DFT results

At the r2SCAN level, B6TaV4 (space group Cmmm) shows an absorption of a small sphere in water (400 to 700 nm) of 13 μm²/μm³ and an absorption of a small sphere in water (700 to 1350 nm) of 4.8 μm²/μm³.